Relaxed structures from a DFT study of these cases:
- an O vacancy with added N near the interface of Al2O3 on Ga-terminated GaAs(001)
- an O vacancy near the interface of Al2O3 on Ga-terminated GaAs(001)

They can include metastable forms and reference structures, such as a clean host or a free molecule. Learned potentials proposed many of the starting structures, and made any amorphous part.

A periodic cell (Al56As48Ga56H2NO94, charge +1, net moment 2 μB), relaxed in r2SCAN:
257
Lattice="11.3358 0 0 0 11.3358 0 -0.0466 0.1965 31.2178" pbc="T T T"
Ga 8.664 8.696 0.161
Ga 2.576 8.817 0.232
Ga 8.161 2.742 0.26
O 1.722 4.083 0.268
Ga 5.791 5.504 0.32
Ga 0.132 11.25 0.311
Ga 5.269 0.468 0.493
Ga 2.862 2.9 0.987
As 9.817 4.287 1.38
As 1.261 7.147 1.472
As 7.065 7.262 1.487
As 4.103 10.05 1.706
As 9.897 10.054 1.74
As 1.338 1.325 1.916
As 6.966 1.456 1.878
As 4.37 4.439 1.954
Ga 8.461 5.734 2.908
Ga 11.221 2.961 2.982
Ga 2.693 5.838 3.03
Ga 11.298 8.527 3.046
Ga 5.612 8.599 2.998
Ga 8.451 0.038 3.193
Ga 5.702 2.962 3.326
Ga 2.786 11.339 3.295
As 1.33 4.341 4.444
As 9.852 7.117 4.44
As 9.85 1.556 4.503
As 4.165 7.219 4.458
As 7.002 9.95 4.528
As 4.205 1.501 4.609
As 7.139 4.427 4.564
As 1.325 9.914 4.581
Ga 11.26 0.09 5.908
Ga 2.738 2.94 5.932
Ga 11.271 5.74 5.898
Ga 5.594 5.796 5.889
Ga 8.447 8.526 5.905
Ga 5.628 0.067 5.978
Ga 8.478 2.944 5.969
Ga 2.788 8.566 5.973
As 1.342 1.49 7.346
As 4.194 4.357 7.314
As 1.354 7.143 7.347
As 9.855 9.986 7.311
As 7.047 1.514 7.356
As 9.887 4.341 7.373
As 7.011 7.161 7.354
As 4.193 9.995 7.376
Ga 8.463 0.073 8.749
Ga 2.768 0.077 8.781
Ga 5.599 2.93 8.754
Ga 11.271 2.899 8.782
Ga 8.433 5.736 8.774
Ga 2.789 5.75 8.763
Ga 5.612 8.585 8.788
Ga 11.282 8.59 8.757
As 1.374 4.319 10.145
As 4.2 1.496 10.168
As 9.861 1.468 10.197
As 7.019 4.32 10.2
As 4.181 7.18 10.197
As 9.849 7.175 10.16
As 1.362 9.989 10.21
As 7.048 10.012 10.162
Ga 11.301 5.755 11.539
Ga 5.637 0.082 11.587
Ga 11.29 0.076 11.647
Ga 2.759 2.901 11.573
Ga 8.41 2.854 11.626
Ga 5.612 5.775 11.613
Ga 8.442 8.594 11.595
Ga 2.776 8.578 11.677
As 4.152 4.336 12.944
As 9.905 4.301 12.907
As 1.387 1.504 13.042
As 1.329 7.113 13.038
As 7.003 7.238 13.019
As 4.263 10.02 13.028
As 9.871 9.966 13.037
As 6.998 1.447 13.091
Ga 8.496 5.745 14.241
Ga 5.487 2.932 14.402
Ga 11.289 2.965 14.427
Ga 2.894 0.134 14.451
Ga 2.788 5.7 14.456
Ga 11.286 8.563 14.488
Ga 8.437 11.303 14.501
Ga 5.574 8.599 14.578
As 6.993 4.433 15.56
As 9.881 1.484 15.785
As 9.842 7.022 15.827
As 1.558 9.924 15.777
As 1.367 4.286 15.93
As 4.036 7.206 15.863
As 4.123 1.63 15.985
As 7.092 9.943 16.08
Ga 8.233 2.893 16.883
Ga 0.229 0.191 16.982
Ga 5.626 5.816 17.039
Ga 5.829 0.395 17.229
Ga 0.211 5.953 17.315
Ga 8.208 8.005 17.352
Ga 2.382 2.72 17.609
Ga 2.665 8.564 17.755
O 7.007 1.779 17.869
N 0.97 7.641 17.922
H 5.015 4.748 18.007
O 6.669 7.141 17.953
O 1.297 1.238 18.182
O 8.706 3.701 18.442
O 11.165 10.428 18.438
O 4.343 8.415 18.636
O 4.801 11.256 18.694
Al 11.068 8.727 18.834
O 11.258 5.058 18.909
O 9.396 8.028 18.875
O 2.828 3.891 18.99
O 2.35 10.011 19.219
Al 7.545 2.437 19.493
Al 5.818 7.617 19.545
Al 1.13 11.298 19.57
Al 10.03 3.87 19.671
Al 4.057 9.775 19.791
Al 5.209 0.819 20.118
O 6.388 3.786 20.064
Al 4.378 4.067 20.084
Al 1.374 4.752 20.126
O 4.893 6.058 20.199
O 6.921 0.775 20.315
O 9.136 2.308 20.296
O 1.86 6.626 20.255
O 0.342 3.166 20.353
O 7.328 6.907 20.41
O 6.076 9.321 20.421
Al 8.861 7.697 20.6
O 11.304 8.619 20.603
O 4.347 2.257 20.705
Al 7.244 5.191 20.808
O 10.899 11.292 20.782
O 9.051 4.91 20.855
O 1.862 0.89 21.007
Al 3.45 6.71 21.033
O 8.727 9.374 21.131
O 3.845 8.455 21.151
Al 7.326 10.515 21.204
O 4.292 11.036 21.188
O 3.051 4.675 21.263
Al 9.739 1.139 21.357
Al 0.557 7.088 21.412
O 0.311 5.303 21.645
Al 10.392 9.821 21.611
Al 0.899 2.21 21.677
Al 3.388 1.2 21.837
O 9.883 7.134 22.049
O 8.566 0.253 22.227
Al 5.017 9.281 22.26
Al 9.994 5.26 22.394
O 6.755 5.204 22.519
O 10.768 1.854 22.626
O 2.171 2.745 22.819
O 6.466 10.335 22.841
O 3.536 6.563 22.904
Al 2.966 4.494 23.028
O 1.045 7.688 23.02
O 6.037 7.875 23.027
O 6.672 2.11 23.26
O 9.021 3.855 23.312
Al 5.385 6.189 23.318
O 10.747 9.696 23.339
O 3.986 0.85 23.469
Al 7.23 3.794 23.506
O 4.619 4.38 23.605
O 3.719 9.408 23.605
Al 7.659 0.35 23.76
Al 10.644 7.62 23.838
Al 2.64 7.923 23.802
Al 9.842 2.461 24.012
O 10.637 5.822 24.027
Al 7.14 8.858 24.087
O 1.489 0.694 24.286
Al 5.337 1.619 24.28
Al 0.377 10.676 24.484
Al 3.076 10.896 24.469
Al 1.541 2.576 24.621
O 2.024 4.447 24.561
O 8.244 10.191 24.567
O 8.773 7.809 24.68
O 8.759 1.397 24.845
O 11.159 3.087 24.967
O 1.757 9.691 25.025
O 5.289 6.287 25.073
O 6.421 0.499 25.216
O 6.807 4.211 25.152
Al 4.994 4.457 25.397
Al 10.87 4.806 25.406
O 4.673 2.652 25.515
O 2.322 7.185 25.475
Al 9.477 9.387 25.51
O 11.014 8.169 25.581
O 6.109 8.955 25.618
O 10.603 10.782 25.834
O 3.984 11.394 25.949
Al 2.243 5.463 26.022
Al 1.33 8.463 26.242
O 9.387 5.129 26.334
Al 5.847 7.334 26.339
Al 7.79 1.155 26.425
O 2.03 2.31 26.383
Al 5.647 10.521 26.375
Al 8.959 7.096 26.505
Al 3.706 1.733 26.61
Al 7.597 4.57 26.705
O 3.753 4.864 26.651
O 0.625 5.237 26.746
O 7.334 6.502 26.811
O 7.926 2.787 27.045
O 8.867 8.908 27.1
O 4.609 7.228 27.586
Al 10.54 11.092 27.562
O 6.677 11.495 27.619
O 9.073 0.685 27.811
Al 0.866 2.3 27.781
O 6.057 4.525 27.806
O 2.09 9.012 27.764
O 4.834 9.832 27.854
O 0.705 0.555 28.027
O 10.679 3.162 27.996
O 9.944 6.914 28
Al 10.405 5.173 28.104
O 4.355 1.681 28.225
Al 4.516 5.532 28.265
Al 9.017 2.658 28.435
Al 3.749 8.533 28.396
O 11.008 9.698 28.513
O 8.642 4.513 28.767
Al 9.657 8.546 28.764
Al 4.84 11.314 28.771
Al 1.428 10.353 28.917
O 1.86 2.832 29.135
O 3.06 5.358 29.15
Al 7.696 11.455 29.22
Al 6.963 4.864 29.293
O 3.029 11.287 29.298
Al 3.142 1.715 29.54
O 0.112 5.348 29.585
O 5.704 6.05 29.732
O 8.426 9.84 29.717
Al 1.72 4.569 29.807
O 8.288 1.848 29.884
O 3.523 8.467 30.077
O 6.014 11.448 30.092
H 10.772 0.959 30.403
O 9.786 7.723 30.474
O 1.175 10.138 30.705
O 6.899 4.222 30.929
O 3.942 1.968 31.067
Ga 10.859 6.259 31.134

A periodic cell (Al56As48Ga56H2NO94, charge +1), relaxed in r2SCAN:
257
Lattice="11.3358 0 0 0 11.3358 0 -0.0466 0.1965 31.2178" pbc="T T T"
Ga 8.665 8.702 0.159
Ga 2.576 8.823 0.239
Ga 8.168 2.749 0.259
O 1.746 4.104 0.264
Ga 5.797 5.501 0.319
Ga 0.129 11.258 0.308
Ga 5.277 0.474 0.499
Ga 2.868 2.91 0.993
As 9.818 4.296 1.377
As 1.26 7.155 1.469
As 7.062 7.269 1.473
As 4.104 10.059 1.702
As 9.895 10.063 1.732
As 1.336 1.337 1.905
As 6.972 1.467 1.875
As 4.375 4.449 1.955
Ga 8.458 5.744 2.9
Ga 11.222 2.97 2.977
Ga 2.694 5.848 3.025
Ga 11.295 8.537 3.039
Ga 5.61 8.606 2.99
Ga 8.451 0.045 3.188
Ga 5.704 2.97 3.324
Ga 2.782 11.35 3.285
As 1.329 4.351 4.434
As 9.847 7.127 4.428
As 4.163 7.231 4.447
As 9.85 1.565 4.491
As 6.998 9.958 4.516
As 4.201 1.511 4.598
As 7.137 4.44 4.554
As 1.322 9.925 4.568
Ga 11.259 0.101 5.89
Ga 2.736 2.949 5.918
Ga 8.477 2.955 5.949
Ga 5.59 5.807 5.873
Ga 11.267 5.751 5.88
Ga 8.441 8.535 5.89
Ga 5.621 0.076 5.961
Ga 2.784 8.578 5.955
As 1.338 1.5 7.33
As 7.041 1.527 7.332
As 4.188 4.372 7.297
As 1.349 7.155 7.327
As 7.002 7.173 7.34
As 9.852 9.997 7.291
As 9.881 4.352 7.353
As 4.184 10.008 7.36
Ga 8.458 0.086 8.713
Ga 5.597 2.945 8.722
Ga 8.424 5.745 8.745
Ga 2.775 5.76 8.737
Ga 11.277 8.602 8.73
Ga 2.762 0.09 8.761
Ga 11.262 2.909 8.753
Ga 5.6 8.597 8.765
As 4.198 1.52 10.14
As 1.355 4.329 10.12
As 9.845 7.18 10.128
As 7.04 10.033 10.125
As 9.846 1.483 10.171
As 7.015 4.327 10.179
As 4.162 7.191 10.174
As 1.35 10.003 10.192
Ga 5.647 0.117 11.54
Ga 2.747 2.914 11.538
Ga 11.274 5.751 11.51
Ga 8.437 8.61 11.537
Ga 11.274 0.093 11.615
Ga 8.404 2.865 11.607
Ga 5.594 5.784 11.571
Ga 2.757 8.587 11.652
As 4.147 4.34 12.918
As 9.887 4.305 12.908
As 1.355 1.536 13.009
As 1.292 7.113 13.004
As 7.007 7.237 12.954
As 9.844 9.984 12.996
As 4.258 10.065 12.96
As 6.995 1.465 13.08
Ga 8.455 5.753 14.224
Ga 2.854 0.118 14.397
Ga 5.461 2.933 14.388
Ga 11.295 2.99 14.433
Ga 2.757 5.712 14.412
Ga 11.212 8.531 14.452
Ga 5.608 8.662 14.463
Ga 8.451 11.326 14.485
As 6.939 4.451 15.555
As 4.057 7.283 15.703
As 1.522 9.881 15.654
As 9.919 1.476 15.791
As 9.783 6.996 15.815
As 1.367 4.321 15.945
As 4.093 1.616 15.958
As 7.078 9.964 16.043
Ga 8.222 2.898 16.861
Ga 0.314 0.15 17.004
Ga 5.55 5.894 17.02
Ga 5.805 0.4 17.194
Ga 0.208 6.015 17.324
Ga 8.145 8.019 17.308
Ga 2.397 2.719 17.598
O 6.992 1.782 17.849
N 0.836 7.719 17.828
H 4.893 4.856 17.987
O 6.621 7.154 17.96
O 1.372 1.194 18.219
O 8.711 3.685 18.43
O 11.194 10.448 18.474
Ga 2.394 8.134 18.711
O 4.258 8.271 18.728
Al 10.966 8.729 18.746
O 4.786 11.258 18.687
O 9.297 8.075 18.85
O -0.025 4.981 18.886
O 2.824 3.881 19.029
Al 7.562 2.434 19.468
O 2.365 9.924 19.474
Al 5.829 7.593 19.579
Al 1.146 11.262 19.631
Al 10.038 3.856 19.657
Al 4.194 9.779 19.797
Al 5.221 0.853 20.093
O 6.404 3.776 20.051
Al 4.389 4.078 20.113
Al 1.377 4.666 20.112
O 2.016 6.841 20.242
O 6.931 0.794 20.291
O 9.154 2.303 20.286
O 4.936 5.987 20.273
O 6.122 9.352 20.276
O 0.341 3.148 20.434
O 7.329 6.9 20.431
Al 8.855 7.715 20.594
O 11.235 8.613 20.552
O 4.351 2.274 20.723
O 9.072 4.913 20.838
Al 7.248 5.18 20.813
O 10.919 11.296 20.812
O 1.891 0.872 21.057
Al 3.542 6.683 21.148
O 8.713 9.383 21.138
O 4 8.422 21.213
Al 7.318 10.524 21.166
O 4.361 11.05 21.194
O 3.012 4.73 21.29
Al 9.75 1.148 21.367
Al 0.608 7.168 21.37
O 0.351 5.409 21.535
Al 10.372 9.824 21.608
Al 0.917 2.169 21.734
Al 3.433 1.173 21.846
O 9.86 7.152 22.067
O 8.563 0.26 22.211
Al 10.032 5.292 22.353
Al 5.036 9.279 22.371
O 6.773 5.191 22.531
O 10.777 1.82 22.663
O 6.482 10.326 22.82
O 2.174 2.764 22.855
O 3.562 6.572 22.979
O 1.074 7.721 22.995
Al 2.971 4.494 23.067
O 6.074 7.865 23.069
O 6.686 2.112 23.264
O 9.057 3.859 23.297
O 10.753 9.691 23.332
Al 5.426 6.173 23.367
O 3.999 0.851 23.489
Al 7.269 3.789 23.514
O 4.628 4.383 23.633
O 3.733 9.417 23.655
Al 7.671 0.341 23.751
Al 10.652 7.623 23.817
Al 2.639 7.941 23.847
Al 9.853 2.464 24.027
O 10.699 5.818 23.988
Al 7.192 8.826 24.118
O 1.501 0.696 24.303
Al 5.357 1.622 24.291
Al 0.382 10.677 24.475
Al 3.077 10.913 24.502
Al 1.55 2.583 24.648
O 2.015 4.465 24.585
O 8.27 10.185 24.556
O 8.781 7.799 24.687
O 8.767 1.392 24.842
O 11.169 3.088 24.984
O 1.757 9.682 25.022
O 5.326 6.279 25.112
O 6.433 0.484 25.208
O 6.843 4.216 25.154
Al 5.032 4.452 25.436
Al 10.899 4.82 25.39
O 4.707 2.648 25.537
O 2.318 7.191 25.501
Al 9.497 9.386 25.515
O 11.019 8.163 25.569
O 6.139 8.954 25.635
O 10.619 10.781 25.833
O 3.994 11.401 25.971
Al 2.252 5.47 26.052
O 9.41 5.148 26.308
Al 1.321 8.469 26.261
Al 7.803 1.15 26.423
O 2.049 2.316 26.396
Al 5.875 7.338 26.371
Al 5.663 10.521 26.388
Al 8.982 7.096 26.511
Al 3.725 1.743 26.63
Al 7.629 4.574 26.717
O 3.76 4.858 26.655
O 0.628 5.243 26.755
O 7.36 6.508 26.842
O 7.938 2.784 27.033
O 8.882 8.91 27.099
O 4.615 7.235 27.591
Al 10.552 11.097 27.562
O 6.694 11.497 27.615
O 9.088 0.691 27.804
Al 0.875 2.306 27.792
O 6.051 4.529 27.779
O 2.099 9.024 27.767
O 4.845 9.835 27.863
O 0.715 0.56 28.026
O 10.686 3.168 27.996
O 9.971 6.922 27.998
Al 10.425 5.179 28.095
O 4.369 1.687 28.244
Al 4.507 5.539 28.265
Al 9.025 2.657 28.427
Al 3.755 8.537 28.404
O 11.021 9.699 28.504
O 8.628 4.523 28.719
Al 9.666 8.551 28.769
Al 4.837 11.313 28.787
Al 1.435 10.359 28.925
O 1.871 2.843 29.14
O 3.018 5.402 29.104
Al 7.702 11.46 29.224
Al 6.952 4.861 29.275
O 3.032 11.295 29.302
Al 3.147 1.722 29.553
O 0.102 5.342 29.591
O 5.678 6.026 29.724
O 8.436 9.846 29.709
Al 1.718 4.584 29.806
O 8.293 1.855 29.876
O 3.527 8.48 30.082
O 6.022 11.45 30.094
H 10.776 0.957 30.387
O 9.787 7.728 30.47
O 1.175 10.143 30.706
O 6.913 4.229 30.913
O 3.953 1.976 31.073
Ga 10.858 6.265 31.139

A periodic cell (Al56As48Ga56H2NO94, charge -1), relaxed in r2SCAN:
257
Lattice="11.3358 0 0 0 11.3358 0 -0.0466 0.1965 31.2178" pbc="T T T"
Ga 8.662 8.694 0.172
Ga 2.57 8.818 0.241
Ga 8.158 2.742 0.273
O 1.719 4.076 0.26
Ga 5.789 5.504 0.331
Ga 0.129 11.253 0.321
Ga 5.263 0.468 0.501
Ga 2.858 2.901 0.994
As 9.813 4.289 1.388
As 1.258 7.149 1.478
As 7.062 7.263 1.492
As 4.1 10.05 1.71
As 9.893 10.057 1.744
As 1.334 1.328 1.922
As 6.961 1.456 1.884
As 4.365 4.441 1.959
Ga 8.46 5.738 2.924
Ga 11.219 2.963 2.999
Ga 2.693 5.843 3.047
Ga 5.61 8.603 3.012
Ga 11.295 8.532 3.059
Ga 8.449 0.041 3.207
Ga 5.699 2.966 3.338
Ga 2.784 11.343 3.304
As 9.85 7.122 4.448
As 9.847 1.561 4.511
As 1.328 4.346 4.452
As 4.165 7.225 4.468
As 6.999 9.954 4.536
As 4.202 1.505 4.616
As 7.136 4.432 4.571
As 1.323 9.921 4.588
Ga 11.262 0.098 5.922
Ga 2.739 2.946 5.946
Ga 11.271 5.748 5.911
Ga 5.595 5.802 5.904
Ga 8.446 8.533 5.919
Ga 5.625 0.075 5.991
Ga 8.478 2.953 5.982
Ga 2.787 8.577 5.984
As 4.193 4.366 7.322
As 9.854 9.995 7.318
As 1.342 1.499 7.357
As 7.045 1.523 7.361
As 9.887 4.351 7.381
As 1.352 7.156 7.352
As 7.012 7.169 7.365
As 4.194 10.004 7.385
Ga 2.769 0.085 8.794
Ga 8.463 0.084 8.755
Ga 5.6 2.938 8.763
Ga 11.274 2.914 8.794
Ga 8.438 5.747 8.786
Ga 2.789 5.769 8.766
Ga 5.614 8.595 8.803
Ga 11.283 8.603 8.77
As 1.373 4.347 10.146
As 4.201 1.507 10.174
As 9.86 1.479 10.2
As 7.02 4.331 10.204
As 4.177 7.194 10.204
As 9.852 7.189 10.171
As 1.361 10.001 10.221
As 7.055 10.023 10.169
Ga 5.639 0.086 11.591
Ga 2.76 2.928 11.561
Ga 8.415 2.868 11.627
Ga 5.612 5.788 11.611
Ga 11.309 5.78 11.557
Ga 8.452 8.613 11.611
Ga 11.286 0.091 11.655
Ga 2.774 8.591 11.692
As 4.158 4.346 12.943
As 9.896 4.326 12.911
As 1.378 1.552 13.018
As 6.992 7.256 13.014
As 4.253 10.048 13.033
As 7.004 1.456 13.089
As 1.331 7.134 13.065
As 9.896 9.966 13.058
Ga 8.495 5.786 14.237
Ga 2.845 0.165 14.422
Ga 5.5 2.945 14.393
Ga 11.284 2.991 14.424
Ga 2.805 5.712 14.457
Ga 8.449 11.313 14.492
Ga -0.009 8.598 14.561
Ga 5.546 8.595 14.572
As 7.004 4.443 15.557
As 9.889 1.494 15.79
As 9.85 7.007 15.828
As 1.639 9.961 15.802
As 1.367 4.305 15.931
As 4.006 7.229 15.887
As 4.129 1.641 15.965
As 7.091 9.942 16.061
Ga 8.229 2.892 16.871
Ga 0.27 0.2 16.951
Ga 5.602 5.822 16.998
Ga 5.82 0.387 17.194
Ga 0.287 6.013 17.34
Ga 8.203 7.99 17.325
Ga 2.399 2.735 17.577
N 1.044 7.651 17.815
O 6.994 1.773 17.872
O 6.649 7.145 17.941
Al 2.632 8.552 17.887
H 5.029 4.759 18.014
O 1.337 1.249 18.182
O 8.698 3.679 18.452
O 11.153 10.508 18.455
O 4.279 8.356 18.663
Ga 11.137 8.667 18.707
O 4.812 11.213 18.682
O 11.269 5.032 18.912
O 9.338 8.019 18.87
O 2.832 3.888 18.996
O 2.357 9.969 19.188
Al 7.557 2.437 19.479
Al 5.815 7.594 19.522
Al 1.139 11.289 19.538
Al 10.037 3.865 19.666
Al 4.071 9.75 19.793
Al 5.219 0.798 20.087
O 6.388 3.773 20.075
Al 4.383 4.049 20.07
Al 1.375 4.738 20.115
O 4.916 6.047 20.223
O 6.926 0.754 20.314
O 9.138 2.298 20.309
O 1.892 6.582 20.311
O 0.344 3.149 20.372
O 7.327 6.906 20.416
O 6.054 9.301 20.431
Al 8.867 7.7 20.59
O 11.284 8.577 20.63
O 4.356 2.228 20.687
Al 7.233 5.191 20.804
O 10.911 11.282 20.82
O 9.04 4.895 20.859
O 1.872 0.864 21.007
Al 3.471 6.689 21.05
O 8.719 9.372 21.149
O 3.823 8.446 21.181
Al 7.323 10.507 21.204
O 4.303 11.02 21.182
O 3.089 4.636 21.282
Al 9.737 1.123 21.364
Al 0.58 7.07 21.406
Al 10.4 9.794 21.597
Al 0.899 2.178 21.677
O 0.294 5.295 21.655
Al 3.405 1.173 21.815
O 9.838 7.122 22.086
O 8.552 0.26 22.241
Al 5.016 9.268 22.257
Al 9.98 5.26 22.39
O 6.748 5.197 22.527
O 10.767 1.838 22.643
O 2.157 2.73 22.832
O 6.462 10.323 22.85
O 3.546 6.544 22.924
Al 2.97 4.465 23.031
O 1.043 7.671 23.031
O 6.031 7.866 23.043
O 6.663 2.105 23.27
O 9.013 3.848 23.325
Al 5.385 6.178 23.326
O 10.727 9.675 23.347
O 3.978 0.843 23.467
Al 7.224 3.789 23.509
O 4.619 4.358 23.629
O 3.718 9.4 23.619
Al 7.648 0.346 23.763
Al 10.633 7.608 23.822
Al 2.641 7.908 23.794
Al 9.834 2.451 24.012
O 10.628 5.813 24.039
Al 7.134 8.856 24.088
O 1.481 0.681 24.293
Al 5.324 1.618 24.28
Al 0.365 10.664 24.476
Al 3.066 10.888 24.466
Al 1.528 2.564 24.616
O 2.019 4.435 24.566
O 8.231 10.191 24.584
O 8.752 7.806 24.697
O 8.749 1.393 24.856
O 11.149 3.074 24.981
O 1.745 9.684 25.026
O 5.294 6.274 25.085
O 6.406 0.495 25.221
O 6.809 4.202 25.162
Al 4.996 4.446 25.411
Al 10.864 4.796 25.408
O 4.674 2.64 25.532
O 2.32 7.177 25.479
Al 9.472 9.379 25.505
O 11.001 8.153 25.584
O 6.102 8.95 25.627
O 10.599 10.773 25.835
Al 2.238 5.455 26.019
O 3.971 11.385 25.952
Al 1.319 8.453 26.234
O 9.385 5.12 26.345
Al 5.847 7.328 26.344
Al 7.78 1.149 26.427
O 2.022 2.3 26.383
Al 5.637 10.517 26.375
Al 8.958 7.096 26.505
Al 3.694 1.722 26.613
Al 7.596 4.565 26.714
O 3.747 4.859 26.657
O 0.62 5.226 26.75
O 7.334 6.5 26.827
O 7.914 2.778 27.056
O 8.868 8.911 27.106
O 4.606 7.226 27.59
Al 10.53 11.08 27.561
O 6.668 11.489 27.623
O 9.065 0.677 27.815
Al 0.857 2.293 27.778
O 6.048 4.522 27.808
O 2.078 9.007 27.759
O 4.823 9.83 27.857
O 0.693 0.548 28.026
O 10.67 3.154 28.002
O 9.938 6.911 28.004
Al 10.398 5.17 28.105
O 4.347 1.677 28.227
Al 4.508 5.531 28.268
Al 9.009 2.651 28.443
Al 3.737 8.531 28.394
O 11.002 9.694 28.521
O 8.631 4.509 28.768
Al 9.649 8.542 28.771
Al 4.833 11.311 28.775
Al 1.418 10.347 28.921
O 1.854 2.83 29.128
O 3.047 5.363 29.145
Al 7.689 11.45 29.226
Al 6.953 4.859 29.297
O 3.019 11.286 29.294
Al 3.133 1.712 29.543
O 0.102 5.344 29.586
O 5.692 6.042 29.736
O 8.418 9.836 29.721
Al 1.711 4.567 29.803
O 8.282 1.841 29.89
O 3.506 8.471 30.073
O 6.006 11.445 30.094
H 10.776 0.957 30.402
O 9.78 7.721 30.476
O 1.171 10.139 30.708
O 6.893 4.216 30.93
O 3.937 1.967 31.065
Ga 10.856 6.255 31.145
